With r²SCAN on HSE06 geometries, we obtain for Hf on In's site next to interstitial F in bixbyite In2O3 (space group Ia-3) (charge +1, spin 1/2, on the In site with 6 O at a mean 2.19 Å, about C1 symmetry, nucleus: In with 6 O at 2.09 to 2.23 Å, 2.13 Å from the atom with the most spin) (remark: a lower, rearranged state exists; the isotropic part lacks core polarization) an A_iso(¹¹⁵In) of -91.7 MHz and an anisotropic ¹¹⁵In hyperfine interaction constant b (A∥ = a + 2b) of -2.53 MHz.